Simulation summary

[r²SCAN on HSE06 geometries] c-Si, Ge(Si)-V(Si) complex, charge -1, spin 3/2, about C3v symmetry, nucleus: Si with 3 Si at 2.36 to 2.37 Å, with the most spin, mean of 3 alike (remark: the ground state is unsure): net spin within the atom's Voronoi cell = 0.447 electrons
[r²SCAN on HSE06 geometries] α-quartz SiO2 (space group No. 154), F(O)-V(Si) complex, charge -2, spin 1/2, about C1 symmetry, nucleus: F with 1 Si at 1.57 Å, part of the defect, 2.68 Å from the atom with the most spin (remark: HSE06, which gave the structure, may spread the hole too far): net spin within the atom's Voronoi cell = -0.002 electrons